Calculated properties

formula	symmetry	case	functional	remark	result
HfSi₃C₂Ge₂	R3m, rhombohedral	-	PET-OMat-S (machine-learned potential)	-	shear modulus (Hill average) 27.15 GPa; Young's modulus (Hill average) 75.61 GPa; elastic constant C11 190.7 GPa; elastic constant C12 52.38 GPa; elastic constant C13 109.5 GPa; elastic constant C33 132.0 GPa
infinite-layer CaCoO₂	P4/mmm, tetragonal	uniaxial strain ε = +2% along [100]	GGA-PBEsol	-	magnetic moment 0.51 μB/atom
TaNb2VO10	Amm2	-	GGA-PBE	doubtful	electron effective mass 1.05 m_e
ZrMo3Fe3Sn6	Cmm2	-	PET-OMat-S (machine-learned potential)	-	formation energy -0.02 eV/atom
TaV₂Ga₂	P4/mbm, tetragonal	-	GGA-PBE	-	magnetic moment 0.00 μB/atom
Al₃PAs₂	Imm2, orthorhombic	-	GGA-PBE	-	bulk modulus 72 GPa
SnGeSi₂O₈	Immm, orthorhombic	uniaxial strain ε = -2% along [100]	LAK	-	hole mass (harmonic mean over directions) 1.386 m_e; energy relative to the unstrained cell 5.941 meV/atom; uniaxial stress, positive in tension -9.883 GPa
Au₅PdSn₆	P3̄m1, trigonal	-	GGA-PBEsol	-	volume 22.0 Å³/atom